Task: estimate the r2SCAN+rVV10//rev-vdW-DF2 result for the reaction SiH2Cl2* → SiH2Cl* + Cl* on Si-terminated CoSi2(111) precovered with 5.4 Co per nm² (1.12 nm² cell) (remark: the same calculation in rev-vdW-DF2 missed its lab check on clean surfaces' barriers; the barrier may be far too high, as the path may not begin at the reactant's lowest pose; may include the slab's own magnetism; the program warned about an electronic state; the clean surface was searched harder than the layer; it binds differently on the clean surface).
Answer: transition-state destabilization relative to the clean surface, both energies referenced to the gas (positive = less stable) -1.09 eV

Q: What does HSE06 on r2SCAN geometries give for a Ga atom (bonded to 4 O; 3.76 Å from the defect) at interstitial H (charge +1; as a hydroxyl; nearest metals Ga at 2.3 Å, Zn at 2.4 Å, Zn at 2.8 Å, Ga at 3.0 Å and Ga at 3.3 Å) in amorphous Ga-Zn-O with Ga:Zn = 5:1 (remark: such values missed their lab check; a learned potential made the glass)?
A: The ⁷¹Ga quadrupole coupling constant (C_Q) is 18.3 MHz.